At the transition-state theory on r2SCAN+rVV10 level, the reaction Si-N + HCl → Si-Cl + H-N of one molecule with one Si-N bond in Si2N2O in non-crystalline form (one bond of length 1.87 Å, chosen for low product energy, between the attacked Si (bound to 1 O and 3 N) and the departing N (bound to 3 Si, at 89° and 153° to the bond)) (remark: not checked against measurements; a learned potential made the glass; may be several orders of magnitude too high; no tunnelling or back reaction) shows a lg k at 25 °C (rate constant k in s⁻¹, reactant molecule already beside the bond) of -10.0 and a log₁₀ k_eff (effective rate per bond in s⁻¹, equilibrium with 1 bar gas, 25 °C) of -20.7.
At the BEEF-vdW + harmonic transition-state theory on rescaled rev-vdW-DF2 geometries and vibrations level, migration of the F atom deeper into IrSi at its Si-terminated (011) surface (axes b < a < c, 1.3 F atoms/nm², from its most stable site up to 2.15 Å deep to that 2.15 to 4.3 Å deep) (remark: not checked against measurements; a host atom moved far off its site; a whole plane shifted sideways, so it may depend on the slab's size) shows a log₁₀ rate constant (s⁻¹) at 200 °C of 2.3, a log₁₀ rate constant (s⁻¹) at 300 °C of 4.1 and a log₁₀ rate constant (s⁻¹) at 400 °C of 5.3.